First-principles data

Formula, Case, Functional, Remark, Result
"a-Si–Al–Zr–O (15 at.% Si, 14.3 at.% Al, 6.4 at.% Zr and 64.3 at.% O)", -, r²SCAN+rVV10, a learned potential made the glass; this method failed its lab check; its conductivities tend to be low, thermal conductivity at 100 K from Allen-Feldman theory 0.416 W/(m·K); thermal conductivity at 150 K from Allen-Feldman theory 0.594 W/(m·K); thermal conductivity at 200 K from Allen-Feldman theory 0.722 W/(m·K); thermal conductivity at 250 K from Allen-Feldman theory 0.816 W/(m·K); thermal conductivity at 400 K from Allen-Feldman theory 0.979 W/(m·K); thermal conductivity at 500 K from Allen-Feldman theory 1.03 W/(m·K)
a-HfO2, "Ti_i, mean across sites", r2SCAN, the same calculation in HSE06 failed its lab check; a learned potential made the glass, (+4/+3) transition level above the valence band 2.26 eV; (+3/+2) triple donor level above the valence band 3.12 eV; (+2/+1) double donor level above the valence band 3.55 eV; (+1/0) donor level above the valence band 3.86 eV; (+2/0) transition level above the valence band 3.71 eV
"a-La–Zr–O (26 at.% La, 11.7 at.% Zr and 62.3 at.% O)", -, r²SCAN+rVV10, a learned potential made the glass; this method failed its lab check; its conductivities tend to be low, thermal conductivity at 600 K from Allen-Feldman theory 0.837 W/(m·K)
"a-La–Si–O (21.8 at.% La, 15.2 at.% Si and 63 at.% O)", -, r²SCAN+rVV10, a learned potential made the glass, harmonic heat capacity at 500 K 0.484 kJ/(kg K); harmonic heat capacity at 600 K 0.503 kJ/(kg K)
CoNiB metallic glass (atomic ratio Co:Ni:B = 49:35:16), -, r2SCAN, a learned potential made the glass; some cells are partly ordered, harmonic heat capacity at 100 K 0.232 kJ/(kg K); harmonic heat capacity at 150 K 0.322 kJ/(kg K); harmonic heat capacity at 200 K 0.374 kJ/(kg K); harmonic heat capacity at 250 K 0.407 kJ/(kg K); harmonic heat capacity at 300 K 0.428 kJ/(kg K); harmonic heat capacity at 400 K 0.452 kJ/(kg K)
a-Y2O3, "Au_Y, E_F = E_VBM, μ_Au = E(fcc Au), μ_Y = E(hcp Y), energies per atom, average over sites", r2SCAN, the same calculation in HSE06 failed its lab check; a learned potential made the glass, E_form for charge state +1 8.82 eV; E_form for charge state 0 9.20 eV; E_form for charge state -1 11.10 eV; E_form for charge state -2 12.47 eV
"a-Ta–Ga–O (27.3 at.% Ta, 1.7 at.% Ga and 70.9 at.% O)", -, r²SCAN+rVV10, a learned potential made the glass; this method failed its lab check; its conductivities tend to be low, thermal conductivity at 600 K from Allen-Feldman theory 0.766 W/(m·K)
a-Si4N2O5, "Te_Si, mean across sites", r2SCAN, the same calculation in HSE06 failed its lab check in oxides; a learned potential made the glass, (+2/+1) double donor level above the valence band -1.03 eV; (+1/0) donor level above the valence band -0.04 eV; (0/−1) acceptor level above the valence band 3.08 eV
FeCoB metallic glass (atomic ratio Fe:Co:B = 81:9:10), -, r2SCAN, a learned potential made the glass, harmonic heat capacity at 100 K 0.234 kJ/(kg K); harmonic heat capacity at 150 K 0.327 kJ/(kg K); harmonic heat capacity at 200 K 0.378 kJ/(kg K); harmonic heat capacity at 250 K 0.408 kJ/(kg K); harmonic heat capacity at 300 K 0.427 kJ/(kg K); harmonic heat capacity at 400 K 0.448 kJ/(kg K)
a-SiN1.333, "Mg_i, mean across sites", HSE06, this method missed its lab check in oxides; a learned potential made the glass; only 1 of 6 sites gave a value, vertical (Franck–Condon) +1 → +2 transition level above the VBM 0.08 eV; E_CBM − ε_vert(+1→+2) 4.40 eV; vertical (Franck–Condon) +1 → 0 transition level above the VBM 3.41 eV; E_CBM − ε_vert(+1→0) 1.07 eV; vertical (Franck–Condon) 0 → +1 transition level above the VBM 0.87 eV; E_CBM − ε_vert(0→+1) 3.23 eV
"a-Si–Al–O–N (30.8 at.% Si, 11.4 at.% Al, 15.6 at.% O and 42.2 at.% N)", -, r²SCAN+rVV10, a learned potential made the glass; this method failed its lab check; its conductivities tend to be low, thermal conductivity at 100 K from Allen-Feldman theory 0.504 W/(m·K); thermal conductivity at 150 K from Allen-Feldman theory 0.822 W/(m·K); thermal conductivity at 200 K from Allen-Feldman theory 1.07 W/(m·K); thermal conductivity at 250 K from Allen-Feldman theory 1.25 W/(m·K); thermal conductivity at 400 K from Allen-Feldman theory 1.57 W/(m·K); thermal conductivity at 500 K from Allen-Feldman theory 1.68 W/(m·K)
a-GeSbS (atomic ratio Ge:Sb:S = 21:15:64), -, HSE06, a learned potential made the glass, calculated band gap excluding tail states 2.947 eV